First-principles data

| compound | symmetry | method | result |
|---|---|---|---|
| Li3Ti4O9 | Cm | r2SCAN | magnetization M 0.01 Bohr magnetons per atom |
| H2 Na1 O4 Sb1 | No. 30 | r2SCAN+rVV10 | E_f -1.54 eV/atom |
| Fe2 Li2 O5 | No. 12 | r2SCAN+U | E_f -1.64 eV/atom |
| Ba2LaF7 | P63/mmc | r2SCAN | mean atomic volume 17.2 A^3/atom |
| barium tritelluride | No. 113 | r2SCAN+rVV10 | mass per unit volume 6.16 g/cm³; energy above the convex hull of competing phases -10 meV per atom; cohesive energy Ec 3.52 eV/atom |
| Ba2 Ir1 | No. 164 | r2SCAN+rVV10 | mass per unit volume 6.10 g/cm³; cohesive energy Ec 4.10 eV/atom; density of states at the Fermi energy 0.739 per eV per atom |
| F3 Li1 O2 Tl2 | No. 164 | r2SCAN | mass per unit volume 5.72 g/cm³; energy above the convex hull of competing phases 292 meV per atom; cohesive energy Ec 3.31 eV/atom |
| F6 Fe1 Rb2 | No. 139 | r2SCAN+U fit to orders | spin-wave bandwidth (total-energy mapping method) 2 meV; paramagnetic Curie temperature θp by total-energy mapping of magnetic orders 4 K; spin-wave stiffness constant from a fit to the energies of magnetic configurations 3 meV Å² |